## GaO₄Ta (010) (space group Pbcn, No. 60), 5.8 Å film
HSE06 hybrid DFT results
mean nearest-neighbor separation: 1.857 Å
slab thickness d between the centres of the outermost atoms: 4.450 Å
shortest interatomic distance: 1.838 Å

## Cl₂I₂MgRb₂ (100) (space group I4/mmm, No. 139), 5.1 Å film
HSE06 hybrid DFT results
mean nearest-neighbor separation: 2.800 Å
slab thickness d between the centres of the outermost atoms: 3.136 Å
shortest interatomic distance: 2.391 Å